Task: estimate the LC-ωPBE-D3(BJ)/SMD//B3LYP-D4 result for the aqueous cleavage of the Ge-O bond of Ge(OH)3-OSiH3 (a cluster model of SiGe's oxide) by acetic acid (3 additional explicit water molecules, 1 M etchant, associative mechanism) (remark: this method missed its lab check; in ωB97M-V/SMD it lies below a neighboring minimum, so is no barrier from that side).
Answer: Gibbs free energy difference ΔG at 25 °C of transition state 1 (Ge-O formation accompanied by H transfer) with respect to the sum of the isolated reactants 38.7 kJ/mol

Q: What does r2SCAN-D4/SMD//B3LYP-D4 give for oxidation by aqueous peracetic acid (PAA) of the Ge–Ge bond in germanium modeled as a GeH2F–GeH3 cluster (stepwise oxidative pathway, 1 M etchant, 3 added explicit waters) (remark: this method missed its lab check; in ωB97M-V/SMD it lies below a neighboring minimum, so is no barrier from that side)?
A: The ΔG‡(TS1) relative to separated reactants (Ge–O formation + 2 H transfers, 25 °C) is 41.9 kJ/mol.

Q: What does PBE0-D3(BJ)/SMD//B3LYP-D4 give for aqueous-phase Si–Si bond scission by water (aided by H3PO4) in the SiH(SiH3)2-SiH3 cluster model of Si (3 additional explicit water molecules, 1 M etchant, associative mechanism) (remark: this method missed its lab check; in ωB97M-V/SMD it lies below a neighboring minimum, so is no barrier from that side)?
A: The ΔG‡(TS1) relative to separated reactants (Si–O formation + 2 H transfers, 25 °C) is 132.0 kJ/mol.

Q: What does ωB97M-V/SMD//B3LYP-D4 give for Ti–N bond cleavage in Ti(OH)3-NHTi(OH)3 (a cluster model of an oxidized titanium nitride surface) by HBr in aqueous solution (pathway with the new ligand coordinating to the metal first, 3 additional explicit waters, preformed etchant complex at 1 mol/L) (remark: this method missed its lab check; the vibrations don't confirm a saddle; includes the metal's uptake of water; the metal may hold too few waters; forms with a further bridge, which can be much lower, were left out)?
A: The ΔG of TS1 for Ti-Br bond formation at 25 °C with respect to the separate reactants is -34.6 kJ/mol.

Q: What does ωB97M-V/C-PCM//B3LYP-D4 give for the aqueous cleavage of the Ge-O bond of GeH2(GeH3)-OH (a cluster model of germanium) by H2O2 (keeping its O-O bond) (3 additional explicit water molecules, 1 M etchant, associative mechanism) (remark: this method missed its lab check; in ωB97M-V/SMD it lies below a neighboring minimum, so is no barrier from that side)?
A: The ΔG‡(TS1) relative to separated reactants (Ge–O formation + 2 H transfers, 25 °C) is 99.9 kJ/mol and the ΔG_TS2 (Ge-O breaking + 2 H transfers, T = 25 °C, relative to the free reactants) is 103.2 kJ/mol.

Task: estimate the ωB97M-V/C-PCM//B3LYP-D4 result for the breaking of the Ge-H bond by aqueous HF2⁻ in germanium modeled as the cluster Ge(GeH3)2F-H (3 additional explicit water molecules, 1 M etchant, associative mechanism) (remark: this method missed its lab check; no saddle was found, so a constrained structure stands in for it).
Answer: ΔG of TS1 for Ge-F bond formation at 25 °C with respect to the separate reactants 45.8 kJ/mol

Q: What does DLPNO-CCSD(T)/CBS//B3LYP-D4 plus ωB97M-V/SMD solvation give for the aqueous cleavage of the Si-Br bond of SiH3-Br by water (helped by HF) (3 further explicit waters, etchant at 1 mol/L, associative path) (remark: this method missed its lab check; no saddle was found, so a constrained structure stands in for it)?
A: The ΔG of TS1 for Si-O bond formation at 25 °C with respect to the separate reactants is 31.8 kJ/mol.

Q: What does ωB97M-V/SMD//B3LYP-D4 give for the aqueous cleavage of the Si-O bond of Si(CH3)(OH)2-OSiH3 (a cluster model of a low-k organosilicate) by water (helped by H2PO4⁻) (3 additional explicit water molecules, 1 M etchant, associative mechanism) (remark: this method missed its lab check; in ωB97M-V/SMD it lies below a neighboring minimum, so is no barrier from that side)?
A: The Gibbs free energy difference ΔG at 25 °C of transition state 1 (Si-O formation accompanied by H transfer) with respect to the sum of the isolated reactants is 70.7 kJ/mol and the relative Gibbs energy of TS2 (Si-O cleavage and H transfer, 25 °C, separated reactants = 0) is 80.6 kJ/mol.

Task: estimate the PBE0-D3(BJ)/SMD//B3LYP-D4 result for the breaking of the W-O bond in a cluster model of WO3, WO2(OH)-OWO2OH, on reaction with HF2⁻ in the aqueous phase (microsolvated by 3 extra waters, 1 mol/L etchant, metal binds the entering ligand first) (remark: this method missed its lab check; in ωB97M-V/SMD it lies below a neighboring minimum, so is no barrier from that side; includes the metal's uptake of water; the metal may hold too few waters; forms with a further bridge, which can be much lower, were left out).
Answer: ΔG of TS1 for W-F bond formation at 25 °C with respect to the separate reactants -27.2 kJ/mol and ΔG(separated reactants → W-O cleavage TS3) at 25 °C -39.2 kJ/mol

Task: estimate the PBE0-D3(BJ)/SMD//B3LYP-D4 result for the aqueous oxidation of the Si-Ge bond of Si(GeH3)(OH)2-GeH3 (a cluster model of SiGe) by ClO⁻ (3 further explicit waters, etchant at 1 mol/L, multistep oxidation) (remark: this method missed its lab check; the vibrations don't confirm a saddle).
Answer: ΔG of TS1 for Si-O bond formation at 25 °C with respect to the separate reactants 45.0 kJ/mol

Q: What does LC-ωPBE-D3(BJ)/SMD//B3LYP-D4 give for the aqueous cleavage of the Si-O bond of Si(CH3)2(OH)-OSiH3 (a cluster model of a low-k organosilicate) by water (3 further explicit waters, in pure water, associative path) (remark: this method missed its lab check; in ωB97M-V/SMD it lies below a neighboring minimum, so is no barrier from that side)?
A: The ΔG‡(TS1) relative to separated reactants (Si–O formation + 2 H transfers, 25 °C) is 117.1 kJ/mol and the ΔG_TS2 (Si-O breaking + 2 H transfers, T = 25 °C, relative to the free reactants) is 126.9 kJ/mol.

Q: What does ωB97M-V/SMD//B3LYP-D4 give for the aqueous cleavage of the Ge-O bond of GeH(GeH3)2-OH (a cluster model of germanium) by H3PO4 (3 further explicit waters, etchant at 1 mol/L, associative path) (remark: this method missed its lab check; no saddle was found, so a constrained structure stands in for it)?
A: The ΔG of TS1 for Ge-O bond formation at 25 °C with respect to the separate reactants is 46.8 kJ/mol and the relative free energy of TS2 at 25 °C (Ge-O cleavage, separated reactants taken as zero) is 13.1 kJ/mol.

Task: estimate the PBE0-D3(BJ)/SMD//B3LYP-D4 result for the aqueous cleavage of the Ge-Si bond of Ge(OSiH3)2(SiH3)-SiH3 (a cluster model of SiGe under its native oxide) by HF2⁻ (3 further explicit waters, etchant at 1 mol/L, associative path) (remark: this method missed its lab check; no saddle was found, so a constrained structure stands in for it).
Answer: ΔG of TS1 for Ge-F bond formation at 25 °C with respect to the separate reactants 44.7 kJ/mol, relative free energy of TS2 at 25 °C (Ge-Si cleavage, separated reactants taken as zero) 147.4 kJ/mol and G_rel of TS3 (forming Ge···F bond, 2 H transfers, zero at separated reactants, 25 °C) 148.0 kJ/mol

Q: What does ωB97M-V/C-PCM//B3LYP-D4 give for Si–C scission (cluster: SiF3-CH3, model for: low-k SiCOH, etchant: aq. F⁻) (no further explicit waters, etchant at 1 mol/L, associative path) (remark: this method missed its lab check; no saddle was found, so a constrained structure stands in for it; in ωB97M-V/SMD it lies below a neighboring minimum, so is no barrier from that side; with so few waters the separated reactants lie too high, so the etchant seems too reactive)?
A: The ΔG of TS1 for Si-F bond formation at 25 °C with respect to the separate reactants is 15.5 kJ/mol.

Task: estimate the LC-ωPBE-D3(BJ)/SMD//B3LYP-D4 result for the oxidation of the Ge–Si bond in the SiGe cluster model Ge(SiH3)3-SiH3 by HO2⁻ in water (stepwise oxidative pathway, 1 M etchant, 3 added explicit waters) (remark: this method missed its lab check; the vibrations don't confirm a saddle).
Answer: ΔG of TS1 for Si-O bond formation at 25 °C with respect to the separate reactants 38.4 kJ/mol

Task: estimate the LC-ωPBE-D3(BJ)/SMD//B3LYP-D4 result for the aqueous cleavage of the Sn-O bond of Sn(OH)3-OZn(OH)(H2O)2 (a cluster model of an oxide of In, Ga, Zn or Sn, such as IGZO or ITO) by H3PO4 (microsolvated by 3 extra waters, 1 mol/L etchant, metal binds the entering ligand first) (remark: this method missed its lab check; no saddle was found, so a constrained structure stands in for it; includes the metal's uptake of water; the metal may hold too few waters; forms with a further bridge, which can be much lower, were left out).
Answer: ΔG of TS1 for Sn-O bond formation at 25 °C with respect to the separate reactants -96.0 kJ/mol

Task: estimate the ωB97M-V/SMD//B3LYP-D4 result for acidic Si-O hydrolysis of Si(OH)3-OGa(OH)2(H2O) (Ga silicate cluster) with H3O⁺(aq) (3 additional explicit water molecules, 1 M etchant, associative mechanism) (remark: this method missed its lab check; in ωB97M-V/SMD it lies below a neighboring minimum, so is no barrier from that side; includes the metal's uptake of water; the metal may hold too few waters; forms with a further bridge, which can be much lower, were left out).
Answer: ΔG of TS1 for Si-O bond formation at 25 °C with respect to the separate reactants 46.6 kJ/mol

Q: What does LC-ωPBE-D3(BJ)/SMD//B3LYP-D4 give for the aqueous cleavage of the Si-O bond of SiF3-OSiH3 (a cluster model of SiO2) by water (helped by NH3) (3 further explicit waters, etchant at 1 mol/L, associative path) (remark: this method missed its lab check; no saddle was found, so a constrained structure stands in for it; in ωB97M-V/SMD it lies below a neighboring minimum, so is no barrier from that side)?
A: The ΔG of TS1 for Si-O bond formation at 25 °C with respect to the separate reactants is 30.9 kJ/mol.

Q: What does ωB97M-V/C-PCM//B3LYP-D4 give for the aqueous cleavage of the Si-O bond of Si(OH)3-OAs(OH)2 (a cluster model of arsenic-doped oxide) by water (helped by H3PO4) (3 additional explicit water molecules, 1 M etchant, associative mechanism) (remark: this method missed its lab check; in ωB97M-V/SMD it lies below a neighboring minimum, so is no barrier from that side)?
A: The ΔG of TS1 for Si-O bond formation at 25 °C with respect to the separate reactants is 51.8 kJ/mol.

Task: estimate the ωB97M-V/C-PCM//B3LYP-D4 result for the breaking of the Ge-Si bond in a cluster model of SiGe, Ge(SiH3)(OH)2-SiH3, on reaction with NH3 in the aqueous phase (explicit solvation by 3 extra waters, 1 molar etchant, direct channel, not via an adduct) (remark: this method missed its lab check; no saddle was found, so a constrained structure stands in for it).
Answer: TS1 Gibbs energy minus the sum of the isolated reactant Gibbs energies (Ge-N formation, Ge-Si scission, T = 25 °C) 145.2 kJ/mol

Task: estimate the DLPNO-CCSD(T)/CBS//B3LYP-D4 plus ωB97M-V/SMD solvation result for the aqueous cleavage of the B-O bond of BF2-OSi(OH)3 (a cluster model of borosilicate glass) by HF (3 further explicit waters, etchant at 1 mol/L, associative path) (remark: this method missed its lab check; in ωB97M-V/SMD it lies below a neighboring minimum, so is no barrier from that side).
Answer: Gibbs free energy difference ΔG at 25 °C of transition state 1 (B-F formation accompanied by H transfer) with respect to the sum of the isolated reactants 17.3 kJ/mol

Task: estimate the ωB97M-V/C-PCM//B3LYP-D4 result for aqueous-phase Ge–H scission of GeH3-H by the OH⁻ ion (3 additional explicit water molecules, 1 M etchant, associative mechanism) (remark: this method missed its lab check; in ωB97M-V/SMD it lies below a neighboring minimum, so is no barrier from that side).
Answer: ΔG of TS1 for Ge-O bond formation at 25 °C with respect to the separate reactants 113.8 kJ/mol

Task: estimate the LC-ωPBE-D3(BJ)/SMD//B3LYP-D4 result for the oxidative reaction of H2O2 with the Si–H bond of Si(GeH3)3–H (a molecular model of SiGe) in aqueous medium (stepwise oxidative pathway, 1 M etchant, 3 added explicit waters) (remark: this method missed its lab check; in ωB97M-V/SMD it lies below a neighboring minimum, so is no barrier from that side).
Answer: ΔG‡(TS1) relative to separated reactants (Si–O formation + 2 H transfers, 25 °C) 107.8 kJ/mol

Task: estimate the r2SCAN-D4/SMD//B3LYP-D4 result for the oxidation of the Si–H bond in SiH2F-H by HO2⁻ in water (stepwise oxidative pathway, 1 M etchant, 3 added explicit waters) (remark: this method missed its lab check; in ωB97M-V/SMD it lies below a neighboring minimum, so is no barrier from that side).
Answer: ΔG of TS1 for Si-O bond formation at 25 °C with respect to the separate reactants 19.4 kJ/mol